Computed values

According to HSE06-D3(BJ)//r2SCAN+rVV10, the etch step (*O)Si(OH)3 + H2O(g) → *OH + Si(OH)4(g) (H2O breaking the last Si-O back bond; once the site has reacted with 2 H2O) on amorphous SiO2 slab terminated with OH at an areal density of 4.1 nm⁻² (Si center with Si-O distances of 1.62, 1.63, 1.63 and 1.63 Å before reaction, 1.63 Å bond cleaved, 1.45 nm² simulation cell) (remark: r2SCAN+rVV10 missed its lab check on barriers; a higher saddle may lie on the way; one patch of a glass that a learned potential made; one site of one small amorphous model; the surface is metastable, as it has a lower form) has an activation energy E_a with respect to the adsorbed reactant state of 1.68 eV, a saddle-point energy relative to the separated-reactant asymptote of 1.02 eV and a reverse barrier from the adsorbed products of 1.03 eV. At the RPBE//r2SCAN+rVV10 level, the etch step Cl(g) → Cl (on the site's own Si), with the surface's Si-Si and Si-Si (the named bond) parted (the first reaction of Cl• near the Si-Si back bond of (*Si)2SiCl2; once the site has reacted with 1 Cl2) on Si(111), with one Cl on each top Si atom (1.15 nm² cell) (remark: r2SCAN+rVV10 missed its lab check on barriers; an adsorbed atom starts beneath the surface; another bond may react more easily; includes the strain of a crowded layer; semilocal DFT tends to lower or remove radicals' barriers) shows an energy barrier from the adsorbed state of 0.55 eV.